DFT results

monoclinic Ti4IrNi3Si4 (Pm) / r²SCAN / unit-cell edge length a 6.179 Å / length of lattice vector b 3.674 Å / unit cell dimension c 7.060 Å / calculated density 6.963 g/cm³ / mean nearest-neighbour distance 2.405 Å / conventional-cell β 90.14 deg
rhombohedral VCl3 (R-3), external pressure of 4 GPa / PBE+D3(BJ) / net magnetic moment μ 0.5 μB/atom